[DFT (PBEsol)] Pt₄GeSi₃ (space group Pm), +2% uniaxial strain along [100]: lattice constant a = 5.742 angstrom, b lattice parameter = 3.596 angstrom, unit cell dimension c = 5.933 angstrom, ρ = 12.70 g/cm³, avg. NN distance r_NN = 2.437 angstrom, minimum first-shell distance around Ge = 2.509 angstrom
[DFT (PBE)] Ga3Al2PAs4 (space group R3m), +2% uniaxial strain along [0001], other dimensions held: energy relative to the unstrained structure = 3.709 meV/atom, uniaxial stress σ (positive in tension) = 2.642 GPa
[DFT (PBE)] GaIn₂Sb₂P (space group Cm): min. optical phonon freq. at Γ (imag. as negative) = 45.09 cm⁻¹
[DFT (PBEsol)] Ta₅ZrC₆ (space group P2/m), -3% biaxial strain in the (001) plane, other dimensions held: avg. NN distance r_NN = 2.181 angstrom, minimum first-shell distance around Ta = 2.167 angstrom, longest Ta bond length in the first coordination shell = 2.200 angstrom
[DFT (PBE)] gamma-Si3N4 (space group Fd-3m), -1% biaxial strain in the (001) plane: ρ = 3.997 g/cm³, avg. NN distance r_NN = 1.806 angstrom, minimum first-shell distance around Si = 1.778 angstrom, longest Si bond length in the first coordination shell = 1.898 angstrom, perpendicular strain ε_⊥ along the (001) normal = 0.716 %; vs experimental value: unstrained Si3N4 (γ (cubic spinel), Fd-3m): density = 4.012 g/cm³ (polycrystal)
[DFT-LDA] Al₂InSb₂As (space group P3m1), at 6 GPa: average electron effective mass = 0.08 mₑ
[DFT (PBE)] CaMg₂PBi (space group P3m1), +1.2% biaxial strain in the (11-20) plane (remark: doubtful): average electron effective mass = 0.37 mₑ
[r2SCAN meta-GGA] Mo₂SiGe₃ (space group Pm), +3% biaxial strain in the (001) plane: calculated bandgap = 0.0 eV